{"formula": "AgRhS2", "sg": "R3m", "xc": "r2SCAN+D4", "E_form [eV atom⁻¹]": -0.4}